| compound | symmetry | case | method | remark | result | measured |
|---|---|---|---|---|---|---|
| Be2ZnAs2 | P-421m, No. 113 | - | r2SCANh | - | formation energy -0.21 eV/atom | - |
| SrCa2LaIr | P4/mmm, No. 123 | - | DFT-r2SCAN | - | formation energy -0.33 eV/atom | - |
| KCu2Te2 | I4/mmm, No. 139 | - | DFT-r2SCAN | - | phonon-limited resistivity at 300 K 35.6 μΩ cm | - |
| KSnSb | P63mc, No. 186 | temperature: 300 | DFT-r2SCAN | - | lattice thermal conductivity along c at 300 K by the Boltzmann equation in r2SCAN 0.89 W/(m K) | - |
| (103) HfTa2N surface | Immm, No. 71 | - | r2SCAN+rVV10 | - | surface energy 2.43 J/m2 | - |
| ScAl3O6 | Cm, No. 8 | - | DD-r2SCANH | - | computed band gap 7.89 eV | - |
| LiVSe2 | P63/mmc | - | DFT-r2SCAN | - | net magnetic moment 0.00 μB/atom | - |
| CoTe | F-43m, No. 216 | - | r2SCAN+rVV10 | - | density 6.02 g/cm³; cohesive energy 3.70 eV/atom | CoTe (B8, P63/mmc): density 8.77 g/cm³ |
| TcGe | P213, No. 198 | - | DFT-r2SCAN | - | formation energy -0.16 eV/atom | - |
| La3MoC3 | P63/m, No. 176 | - | DFT-r2SCAN | - | bulk modulus 79 GPa | - |
| Sr2Al2TiGeO6(BO3)2 | P-3, No. 147 | - | DFT-r2SCAN | - | shear modulus 51.6 GPa; Young's modulus 135 GPa | - |
| (110) Pd8Zn9 surface | Immm, No. 71 | - | DFT-r2SCAN | - | surface energy 1.31 J/m2 | - |
| Mg4CdZnSbAs3 | P3m1, No. 156 | - | DFT-r2SCAN | - | formation energy -0.52 eV/atom | - |
| (011) Bi2O(SeO4)2 surface | P-1, No. 2 | - | DFT-r2SCAN | - | surface energy 0.23 J/m2 | - |
| BaMgCdAs2 | Cmme, No. 67 | carriers: both | DFT-HSE06 | - | least vertical distance from the holes' band to the next, near its edge, in HSE06 0.66 eV; contrast between the electrons' and the holes' directions in HSE06 63.4; mean mass of the heavier carrier in HSE06 0.34 mₑ | - |
| CsMgH3 | P63/mmc, No. 194 | - | DFT-r2SCAN | - | computed band gap 3.49 eV | - |
| Sr4Bi2O | I4/mmm, No. 139 | - | DFT-r2SCAN | - | formation energy -1.71 eV/atom | - |
| Li2Si2O5 | Ccc2 | (010) surface | DFT-r2SCAN | - | surface energy 0.49 J/m2 | - |
| Mg2NbO2F3 | Pnma, No. 62 | - | DFT-r2SCAN | - | lattice thermal conductivity in its best direction at 300 K by the Boltzmann equation in r2SCAN 18.82 W/(m K) | - |
| CaMn(CO3)2 | P-3, No. 147 | - | r2SCAN+U | - | net magnetic moment 0.00 μB/atom | - |
| Hf3Ta7C6 | R-3m, No. 166 | - | DFT-r2SCAN | - | volume 13.7 Å³/atom | - |
| (010) CuInP4 surface | F222, No. 22 | - | DFT-r2SCAN | may be polar | surface energy 0.91 J/m2 | - |
| (100) MgBe4S5 surface | P21, No. 4 | - | r2SCAN+rVV10 | - | surface energy 0.73 J/m2 | - |
| RbNi2GaO6 | C2/m, No. 12 | temperature: 300, mass of: Ga, mass: 58.9 | Boltzmann equation in r2SCAN+U, with Ga's mass set to 58.9 | - | mean lattice thermal conductivity at 300 K by the Boltzmann equation in r2SCAN+U, with one element's mass changed 14.39 W/(m K); lattice thermal conductivity in its best direction at 300 K by the Boltzmann equation in r2SCAN+U, with one element's mass changed 20.92 W/(m K); lattice thermal conductivity in its worst direction at 300 K by the Boltzmann equation in r2SCAN+U, with one element's mass changed 1.86 W/(m K); ratio of the best direction's lattice thermal conductivity to the worst's at 300 K by the Boltzmann equation in r2SCAN+U, with one element's mass changed 11.27; mean lattice thermal conductivity with one isotope of each element at 300 K by the Boltzmann equation in r2SCAN+U, with one element's mass changed 14.90 W/(m K); mean width of the phonons, as a share of their frequency, at 300 K by the Boltzmann equation in r2SCAN+U, with one element's mass changed 0.93 % | - |
| Ca2Y | P-3m1, No. 164 | start: r²SCAN | G0W0 from r2SCAN | - | lifetime of electrons at 2 eV by G0W0 2.7 fs; inelastic mean free path of electrons at 2 eV by G0W0 0.7 nm; lifetime of holes at 2 eV by G0W0 1.3 fs; inelastic mean free path of holes at 2 eV by G0W0 0.9 nm; inelastic mean free path of electrons at 5 eV by G0W0 0.2 nm | - |
| TmOCl | R-3m, No. 166 | - | r2SCAN+D4 | 4f moments left out | net magnetic moment 0.00 μB/atom | - |
| MnNiAs | F-43m | (111) surface | DFT-r2SCAN | - | surface energy 1.44 J/m2 | - |
| HgAsO3 | P-31m | - | r2SCAN+rVV10 with the gap of HSE06, with independent particles | - | film's extinction coefficient k at 193 nm 0.63; film's refractive index n at 193 nm 1.84 | - |
| Fe2Pd | P4/nmm, No. 129 | - | DFT-r2SCAN | - | bulk modulus 174 GPa | - |
| Ta3As2Se | P-62m | - | r2SCAN+rVV10 | with spin-orbit coupling | energy above competing phases 86 meV/atom | - |
| (Se2S2)(SO3F)2 | P-1, No. 2 | - | derived from the Bethe-Salpeter equation (on r2SCAN's bands) and from G0W0 with the Bethe-Salpeter equation (from r2SCAN) | - | ratio of the singlet-triplet splitting to the singlet's energy 40 % | - |
| In2BiTe | P4/mmm, No. 123 | - | r2SCAN+rVV10 | - | shear modulus 25 GPa; Young's modulus 64 GPa | - |